CsKSnF4 in I4mm; r²SCAN+rVV10; field gradient Vzz (Cs) 9.17 ×10²¹ V/m²; field gradient's asymmetry (Cs) 0.00; quadrupole coupling size (Cs) 0.761 MHz; highest NQR line (Cs) 0.163 MHz; field gradient Vzz (K) -2.69 ×10²¹ V/m²; field gradient's asymmetry (K) 0.00
IF<sub>7</sub> in Aea2; r²SCAN+rVV10; electron mass (along a) 1.2 m_e; electron mass (along b) 1.2 m_e; electron mass (along c) 1.4 m_e
CuRh<sub>3</sub>Y<sub>2</sub>Ge<sub>4</sub> in P-4m2; r²SCAN; shear modulus 30.5 GPa; Young's modulus 85.2 GPa; Poisson ratio 0.40; density 7.98 g/cm³; hydrostatic bulk modulus 137 GPa; universal anisotropy index 1.4
Ag<sub>3</sub>P<sub>2</sub>O<sub>8</sub> in P1; r²SCAN; mean Bader basin volume (Ag) 18.2 Å³; mean Bader basin volume (P) 2.9 Å³; mean Bader basin volume (O) 15.5 Å³